DFT results

[DD-r²SCANH] cubic potassium perchlorate: smallest vertical gap relative to the band gap Eg, both from DD-r2SCANH = 0.00 eV
[r2SCAN] TiMn2Pt (No. 216): V/N = 15 Å^3/atom
[r²SCAN+rVV10] rubidium germanium bromide (No. 127): ΔHf = -1.2 eV per atom
[r²SCAN linear response, mean field] Sr2CrRuO6 (No. 51): mean-field Néel temperature T_N from linear-response theory = 613 K
[PBEsol+U+V (U and V by linear response)] Ac2NiMnO6 (No. 148), element: Mn: PBEsol+U+V band gap = 1.23 eV
[r2SCAN] GdHf2O5F (No. 44): ΔHf = -3.8 eV per atom
[r²SCAN+U] CdMn2O3 (Immm): net magnetization = 0.0 μB/atom
[HSE06] cesium strontium iodide (No. 148): V/N = 56 Å^3/atom
[HSE06] hexagonal mercuric oxide (No. 152): calculated bandgap = 2.5 eV; vs experiment: HgO (Pnma): band gap 2.15 eV (300 K)
[r2SCAN] NaBrF6 (No. 148): bulk modulus = 13 GPa
[r²SCAN+rVV10] CePtAu (No. 12): crystallographic density Dx = 13.65 g/cm³, decomposition energy ΔEd (compound minus competing phases) = 24 meV atom⁻¹, cohesive energy = 5.67 eV per atom, density of states at the Fermi level = 1.09 per eV per atom
[r²SCAN+rVV10] LiAgF3 (Cc): max. atomic moment = 0.54 Bohr magnetons, net magnetization = 0.00 T, energy of the lowest non-ferromagnetic order relative to the ferromagnetic state = -20.6 meV per magnetic atom